Computed values

HSE run on ZnCd2BeTe4 [#160], +3% biaxial strain in the (0001) plane finished: calculated VBM–CBM gap = 1.9 eV